Calculated properties

| formula | symmetry | case | method | remark | result |
|---|---|---|---|---|---|
| Σ9 (114)/[1-10] symmetrical tilt grain boundary of fcc aluminum | - | - | r²SCAN | this method missed its lab check | E_GB 0.528 J m⁻²; ΔV/A 0.39 Å |
| gaseous Ta(SH)3 | - | name: tris(sulfanyl)tantalum | r²SCAN-D4//ωB97X-D3(BJ) | not checked against measurements; a ground state's spin is unsure; the neutral has a lower form | vertical ionization energy 7.67 eV; adiabatic ionisation potential (AIP) 6.88 eV; EA (vertical) 1.15 eV; adiabatic electron affinity (rearranged anion) 3.39 eV |
| a 4-atom Ru cluster on TiN(111), with a full layer of O in the places of the next N, and H on one O in three | - | lowest heaped or upright form | r²SCAN+rVV10 | its magnetic state differs between methods; an idealized termination | minimum Ru-Ru interatomic distance in the cluster 2.25 Å; d_min to surface O 2.04 Å; net Bader charge of the cluster 0.55 e; cluster-projected net spin moment, Hirshfeld scheme 6.8 Bohr magnetons; energy to detach the cluster from the support with its shape held frozen (positive if bound) 2.83 eV |
| the reaction RuH* + H* → Ru* + H2* on Al-terminated RuAl(100) | - | - | r²SCAN+rVV10//rev-vdW-DF2 | this method puts whole depositions too far uphill | reaction energy with each species adsorbed separately 0.64 eV |
| gas-phase reaction HfEt(OMe)3 → HfH(OMe)3 + C2H4 | - | - | ωB97M-V//PBE0-D3(BJ) | not checked against measurements | ΔH‡ (298 K), one step 149.0 kJ/mol; one-step activation free energy at 298 K and 1 bar 152 kJ/mol; one-step activation free energy at 500 K and 1 bar 154 kJ/mol; one-step activation free energy at 700 K and 1 bar 155 kJ/mol |
| amorphous InGaZnO_x (In/Ga/Zn molar ratio 2/1/2) | - | H atom (neighbours Zn at 1.86 Å (which has 3 O), In at 1.93 Å (5 O), In at 2.23 Å (5 O); nearest O at 2.35 and 2.56 Å) at an O vacancy holding one H (charge 0; as H on metal; the missing O was bonded to 2 In and 2 Zn; nearest metals Zn at 1.9 Å, In at 2.1 Å, In at 2.3 Å, Zn at 2.4 Å and Ga at 2.7 Å) | LAK on r²SCAN geometries | not checked against measurements; a learned potential made the glass; it may ionize in a larger cell; this form is never the stable one in HSE06 | ¹H a_iso -4 MHz; ¹H A-tensor principal value (smallest by absolute value) -1.2 MHz; ¹H HFCC (intermediate-magnitude principal component) -5.1 MHz; ¹H HFCC (largest-magnitude principal component) -5.8 MHz |
| amorphous In-Ga-Zn oxide (In:Ga:Zn = 5:1:6) | - | Zn atom (bonded to 4 O; 2.48 Å from the defect) at interstitial H (charge +1; as a hydroxyl; nearest metals Zn at 2.5 Å, In at 2.5 Å, Ga at 2.6 Å, Zn at 2.7 Å and Zn at 3.0 Å) | r²SCAN | such values missed their lab check; a learned potential made the glass; includes a lasting rearrangement of the glass | ⁶⁷Zn quadrupole coupling constant (C_Q) 24.3 MHz; asymmetry parameter of the nuclear quadrupole interaction 0.44 |
| breaking of the Si-C bond in a cluster model of SiC or SiCO, Si(OH)2F-CH2SiH3, through acid hydrolysis with H3O⁺ in water | - | 3 further explicit waters, etchant at 1 mol/L, direct path with no adduct | r²SCAN-D4/SMD//B3LYP-D4 | this method missed its lab check; probably too high, as the hydronium must stay beside the bond | reactant-complex free energy at 25 °C, referenced to the free reactants 25.7 kJ/mol; ΔG(TS1) vs. separated reactants (H transfer, 25 °C) 155.4 kJ/mol; relative Gibbs energy of the intermediate (bond unbroken, 25 °C, separated reactants = 0) 149.6 kJ/mol; G(product complex) − G(separated reactants) at 25 °C -39.4 kJ/mol |
| interstitial H in amorphous In-Ga-Zn-O with an In:Ga:Zn atomic ratio of 3:1:2 | - | charge -1, with H bonded to Zn at 1.66 Å, In at 1.98 Å, and 2.50 Å from the nearest O | r²SCAN | a learned potential made the glass; this method's wavenumbers just missed their lab check | largest harmonic wavenumber of the hydrogen vibrations 1403 1/cm; Bader atomic charge of H -0.42 e |
| chlorinated monoclinic HfO2(-111) bearing 2.3 terminal Cl nm⁻² and 6.9 bridging Cl nm⁻² | - | etch step *HfCl2 + HCl(g) → *HfCl2-Cl + H (on 1 O) (HCl splitting its H-Cl bond), at a site where one Hf atom starts bonded to O at 1.98, O at 2.03, O at 2.06, O at 2.17, O at 2.31, Cl at 2.42, Cl at 2.73 Å, 1.31 nm² cell | HSE06-D3(BJ)//r²SCAN+rVV10 | not checked against measurements; includes the strain of a crowded layer | adsorption energy before reaction (negative if bound) -0.32 eV; reaction energy with the separated reactants as the zero of energy 1.66 eV |
| InGaZnO4 (amorphous) | - | H atom (neighbours In at 1.83 Å (which has 5 O), In at 2.15 Å (5 O); nearest O at 2.47 and 2.55 Å) at an O vacancy holding one H (charge -1; as H on metal; the missing O was bonded to 3 In and 1 Zn; nearest metals Zn at 1.7 Å, In at 2.0 Å, In at 2.3 Å, In at 2.3 Å and Zn at 3.0 Å) | HSE06 on r²SCAN geometries | such values missed their lab check, which had only other elements; a learned potential made the glass; it may ionize in a larger cell; metals trap two of the electrons, and in HSE06 such forms are almost never as stable as charge +1 | ²H quadrupole coupling C_Q (eQV_zz/h) 0.056 MHz; asymmetry parameter of the nuclear quadrupole interaction 0.23 |
| amorphous InGaZnO_x (In/Ga/Zn molar ratio 4/2/3) | - | O atom (bonded to 2 In and 1 Zn; 3.19 Å from the defect) at an O vacancy holding one H (charge -1; as H on metal; the missing O was bonded to 1 In, 1 Ga and 2 Zn; nearest metals Ga at 1.7 Å, Zn at 2.1 Å, In at 2.5 Å, Zn at 2.9 Å and Zn at 3.5 Å) | HSE06 on r²SCAN geometries | such values missed their lab check; a learned potential made the glass; it may ionize in a larger cell; metals trap two of the electrons, and in HSE06 such forms are almost never as stable as charge +1 | ¹⁷O quadrupolar coupling constant C_Q 4.65 MHz |
| amorphous InGaZnO_x (In/Ga/Zn molar ratio 1/1/2) | - | O atom (neighbours Ga at 1.85 Å (which has 4 O), Zn at 1.99 Å (4 O), Zn at 2.04 Å (4 O), Zn at 2.22 Å (4 O); 2.37 Å from the defect) at interstitial H (charge -1; as H on metal; nearest metals Zn at 1.7 Å, In at 1.9 Å, Zn at 2.3 Å, Zn at 2.9 Å and Ga at 3.1 Å) | r²SCAN | not checked against measurements; a learned potential made the glass; usually not the lowest form at this charge; includes a lasting rearrangement of the glass; without the cell's charged background, about 0.2 eV higher per unit of positive charge; with the core hole its sign may differ | O 1s binding energy shift without final-state effects, relative to the O average in the defect-free film -0.15 eV; change in the atom's initial-state O 1s binding energy on introducing the defect -0.59 eV |
| the reaction SiH2OCH(CH3)2* → SiHOCH(CH3)2* + H* on Si-terminated C49-TiSi2(021) (axes a < c < b) | - | - | rev-vdW-DF2 | this method missed its lab check | transition-state energy relative to the adsorbed reactant 0.47 eV |
| HfCl4 adsorbed on bare rutile TiO2(110) | - | coverage 0.87 per nm², intact | HSE06-D3//r²SCAN+rVV10 | not checked against measurements; depends on the slab's thickness; at best metastable, as a reacted form is lower in r2SCAN+rVV10 | binding energy to the surface (negative if bound) -2.52 eV |
| amorphous Si3N4 with 4.3 NH2 and 4.3 NH per nm² | - | MoO2Cl2 adsorbed on a full inhibitor layer of benzotriazole (bound by benzotriazole + NH2* → C6H4N3* + NH3; 3.4 per nm²), less one molecule per cell,, 1.16 nm² cell | transition-state theory on optB88-vdW//r²SCAN+rVV10 | not checked against measurements; one patch of a glass that a learned potential made; the slab has a lower form; with estimated vibrations | Arrhenius parameter E_a of molecular desorption at 400 °C 1.13 eV; base-10 logarithm of the rate constant for desorption of the intact molecule in s⁻¹ at 250 °C 6.3; base-10 logarithm of the rate constant for desorption of the intact molecule in s⁻¹ at 400 °C 8.8; base-10 logarithm of the rate constant for desorption of the intact molecule in s⁻¹ at 550 °C 10.3 |
| CdI2-type HfS2 | - | P_S defect, with the pure elements as reservoirs | r²SCAN+rVV10 with HSE06 band edges | not checked against measurements | defect formation energy with E_F halfway between the VBM and CBM 2.57 eV; thermodynamically stable charge state at E_F = E_VBM + E_g/2 -1 e |
| hydrogen interstitial defect in a-In-Ga-O, In/Ga = 1/2 | - | - | HISS | a learned potential made the glass; not checked against measurements; in r2SCAN it would probably ionise first at some sites | site-to-site standard deviation of the lowest H hopping barrier, metal-to-metal hops, q = -1 0.42 eV |
| the gas-phase protolysis SiH2Cl2 + (CH3)3CNH2 → SiH2ClNHC(CH3)3 + HCl | - | - | ωB97X-D3(BJ) | - | entropy of reaction at 298 K and 1 bar -24.4 J/(mol K); ΔZPVE from reactants to products -10.3 kJ/mol |
| MoSi2 | I4/mmm, no. 139 | C11b structure, in compression along [110], other stresses relaxed | r²SCAN | not checked against measurements; approximate; only a few wavevectors were tested | true stress at the onset of the first instability (soft phonon mode) 84.7 GPa; critical engineering compressive strain ε_c for the first lattice instability 14.3 % |
| θ-Al2O3 | - | V_O defect, in its lowest form at each charge | r²SCAN | its two charges lie on unlike sites or axes; not checked against measurements | (+2/0) CTL above the VBM 2.44 eV; pressure derivative of the (+2/0) level position above the valence-band maximum -11 meV/GPa; pressure coefficient of the (+2/0) transition level relative to the conduction band, as depth below the CBM 56 meV/GPa |
| H-covered diamond(001)-2×1 | - | neutral N atom on C's site, 1.01 nm² cell | rev-vdW-DF2//r²SCAN+rVV10 | r2SCAN+rVV10 missed its lab check; a carrier lies partly on the slab's underside; its electronic state is in doubt | ΔE(9→top), negative when favorable -0.64 eV; segregation energy from layer 9 to layer 4 (beneath a dimer row), negative if favorable -0.22 eV; E_seg, 9th → 6th layer (negative if favorable) 0.13 eV |
| adlayer of CoCp on Co/Si-terminated CoSi(100) | - | 1.17 nm² cell | r²SCAN+rVV10//rev-vdW-DF2 | not checked against measurements; the energy of spin polarization is rev-vdW-DF2's; the slab's lower magnetic state isn't used | E_f per adsorbate at 0.9 nm⁻² (average, referenced to Co(s), CH4(g) and H2(g)) 5.01 eV; E_f per adsorbate at 1.7 nm⁻² (average, referenced to Co(s), CH4(g) and H2(g)) 5.03 eV; E_f per adsorbate at 2.6 nm⁻² (average, referenced to Co(s), CH4(g) and H2(g)) 5.21 eV; E_f per adsorbate at 3.4 nm⁻² (average, referenced to Co(s), CH4(g) and H2(g)) 5.31 eV; E_f per adsorbate at 4.3 nm⁻² (average, referenced to Co(s), CH4(g) and H2(g)) 5.90 eV |
| clean Mo(110) | - | O atom (bonded to H and C, and to Mo of the surface) of intact adsorbed EtCOOH, coverage 0.89 per nm² | RPBE ΔSCF on r²SCAN+rVV10 geometries | not checked against measurements | core-level O 1s binding-energy shift (relative to O bonded to H and C in gaseous EtCOOH, after adding the adsorbate-free surface's work function) -2.00 eV |
| amorphous SiO2 with 4.1 OH per nm² | - | bis(ethylcyclopentadienyl)ruthenium adsorbed on a full inhibitor layer of butylphosphonic acid (bound by BuPO3H2 + OH* → PC4H10O3* + H2O; 3.4 per nm²), 1.45 nm² cell | transition-state theory on HSE06-D3(BJ)//r²SCAN+rVV10 | not checked against measurements; one patch of a glass that a learned potential made; the slab has a lower form; with estimated vibrations | Arrhenius parameter E_a of molecular desorption at 250 °C 0.64 eV; base-10 logarithm of the rate constant for desorption of the intact molecule in s⁻¹ at 150 °C 10.6; base-10 logarithm of the rate constant for desorption of the intact molecule in s⁻¹ at 250 °C 12.1; base-10 logarithm of the rate constant for desorption of the intact molecule in s⁻¹ at 350 °C 13.1 |
| cubic Sc2O3 | Ia-3, no. 206 | F_O defect | r²SCAN | this charge state isn't settled; may be far off, from a poor partition | Bader charge on F for defect charge state q = +1 -0.84 e; Bader charge on F for defect charge state q = -1 -0.85 e |
| AbA/CaC/AcA polytype of 3-layer WS2 | - | sites lettered from the bottom, anions in capitals | r²SCAN+rVV10 | - | interlayer gap d between layers 1 and 2 from the bottom, measured between facing atomic planes 3.127 Å; interlayer gap d between layers 2 and 3 from the bottom, measured between facing atomic planes 3.135 Å |
| amorphous Ta2O5 with 4.7 OH per nm² | - | reaction [C6H5N]H* + MoO2Cl2 → [C6H5N]MoOCl2(OH)* at a full inhibitor layer of aniline (bound by aniline + OH* → C6H6N* + H2O; 3.9 per nm²), 1.27 nm² cell | optB88-vdW//r²SCAN+rVV10 | not checked against measurements; one patch of a glass that a learned potential made; the slab has a lower form | ΔE_TS (vs. separated reactants) 0.89 eV; barrier height measured from the adsorbed state 1.49 eV; reaction energy from the separated reactants to the adsorbed products 0.27 eV |
| bond scission in Mo(NH)(CO)* to give Mo(NH)* and CO* on a β-Mo2N(001) slab terminated by Mo and N atoms | - | - | optB88-vdW//rev-vdW-DF2 | the same calculation in rev-vdW-DF2 missed its lab check; an earlier saddle may be higher | transition-state energy relative to the adsorbed reactant 0.63 eV |
| NbN | P-6m2, no. 187 | Cu_i defect | PBEsol on r²SCAN geometries | not checked against measurements | solution energy of Cu relative to bulk Cu 6.91 eV |
| Cu3 cluster on H-terminated Si(111) (one H per top Si atom) | - | unreacted with the surface | GGA-PBEsol | the same calculation in r2SCAN+rVV10 missed its lab check; rests on an intact structure that is metastable against reacting with the surface | energy of the heaped or upright form less the flat-lying form -0.17 eV |
| CHCOH adsorbed on Ru(10-11) | - | - | detailed balance with unit sticking on RPBE//rev-vdW-DF2 | the same calculation in rev-vdW-DF2 missed its lab check on binding energies | desorption rate constant at 200 °C, log10(k/s⁻¹) -14.2; desorption rate constant at 300 °C, log10(k/s⁻¹) -8.6; desorption rate constant at 400 °C, log10(k/s⁻¹) -4.7 |